Computed values

## IrCuZnGa, (100) film, about 10 Å thick, with Li for the outermost Cu
hybrid DFT (HSE06) results
remark: doubtful
electronic density of states near the Fermi level (within about 0.2 eV): 0.257 states/eV per atom

## Y$_2$PTe(11-20) surface (space group P6$_3$/mmc), 4.1 Å thin film
hybrid DFT (HSE06) results
electronic density of states near the Fermi level (within about 0.2 eV): 0.386 states/eV per atom

## HfTe$_4$ (space group P4/mcc)
hybrid DFT (HSE06) results
electronic density of states near the Fermi level (within about 0.2 eV): 0.104 states/eV per atom

## Ta$_3$NbV(010) surface (space group C2/m), 4.5 Å thin film
DFT-PBEsol results
electronic density of states near the Fermi level (within about 0.2 eV): 1.463 states/eV per atom

## MgNi$_2$Al (space group P4/mmm)
HSEsol results
electronic density of states near the Fermi level (within about 0.2 eV): 0.396 states/eV per atom
average Fermi velocity: 6.546 10⁵ m/s

## rutile MoO$_2$(110) surface, 13.9 Å thin film
hybrid DFT (HSE06) results
electronic density of states near the Fermi level (within about 0.2 eV): 0.308 states/eV per atom

## TiMoAlC(11-20) surface (space group P6$_3$mc), 4.5 Å thin film
DFT-PBEsol results
electronic density of states near the Fermi level (within about 0.2 eV): 0.621 states/eV per atom

## IrAl2 (space group P-62m), (10-10) surface, 12.3 Å film
HISS results
electronic density of states near the Fermi level (within about 0.2 eV): 0.242 states/eV per atom

## Cu$_3$Ge(311) surface (space group Pm-3m), 6.6 Å thin film
DFT-PBEsol results
electronic density of states near the Fermi level (within about 0.2 eV): 0.354 states/eV per atom

## Hf$_2$ZrTaSi$_2$ (space group Fmm2)
hybrid DFT (HSE06) results
electronic density of states near the Fermi level (within about 0.2 eV): 0.338 states/eV per atom

## Tb2B2C3 (space group Cmmm)
DFT-PBEsol results
electronic density of states near the Fermi level (within about 0.2 eV): 1.842 states/eV per atom
DOS spin polarization near E$_F$: -92.52 %
highest spin moment of any atom: 5.906 μB

## Ir$_2$Si(010) surface (space group Pnma), 4.0 Å thin film
TM results
electronic density of states near the Fermi level (within about 0.2 eV): 1.027 states/eV per atom

## TaAu$_5$(010) surface (space group Amm2), 4.2 Å thin film
hybrid DFT (HSE06) results
electronic density of states near the Fermi level (within about 0.2 eV): 0.361 states/eV per atom

## Ti$_2$In$_3$ (space group P4/m)
DFT-PBEsol results
electronic density of states near the Fermi level (within about 0.2 eV): 0.641 states/eV per atom
G$_H$: 54.96 GPa
modulus of elasticity (Hill average): 139.0 GPa
c$_{11}$: 161.9 GPa
c$_{12}$: 63.69 GPa
c$_{13}$: 71.83 GPa

## SnPo (space group F-43m)
rVV10 results
electronic density of states near the Fermi level (within about 0.2 eV): 0.366 states/eV per atom
average Fermi velocity: 4.428 10⁵ m/s

## Au$_8$Ag$_3$Al$_2$(010) surface (space group Cmmm), 22.4 Å thin film
TM results
electronic density of states near the Fermi level (within about 0.2 eV): 0.323 states/eV per atom

## tetragonal DyCo₂Ge₂ (space group I4/mmm)
DFT-PBEsol results
electronic density of states near the Fermi level (within about 0.2 eV): 1.598 states/eV per atom
DOS spin polarization near E$_F$: -56.86 %
highest spin moment of any atom: 4.727 μB

## La$_2$Ni$_3$Si$_2$(001) surface (space group C2/m), 11.9 Å thin film
WC results
electronic density of states near the Fermi level (within about 0.2 eV): 0.731 states/eV per atom

## YSc$_4$(110) surface (space group I4/mmm), 4.7 Å thin film
DFT (LDA) results
electronic density of states near the Fermi level (within about 0.2 eV): 3.127 states/eV per atom

## TiTaSb (space group I4/mmm)
DFT (r2SCAN) results
electronic density of states near the Fermi level (within about 0.2 eV): 0.574 states/eV per atom

## YPtAg2 (space group I4/mmm), (100) surface, 4.0 Å film
N12 results
electronic density of states near the Fermi level (within about 0.2 eV): 0.662 states/eV per atom

## Ti$_2$NbSb(110) surface (space group P4/mmm), 9.7 Å thin film
DFT-PBEsol results
electronic density of states near the Fermi level (within about 0.2 eV): 0.968 states/eV per atom

## BaPd$_2$Al$_5$(010) surface (space group Immm), 7.3 Å thin film
hybrid DFT (HSE06) results
electronic density of states near the Fermi level (within about 0.2 eV): 0.518 states/eV per atom

## Y$_3$Au$_2$Zn$_3$(010) surface (space group Cmcm), 10.3 Å thin film
hybrid DFT (HSE06) results
electronic density of states near the Fermi level (within about 0.2 eV): 0.589 states/eV per atom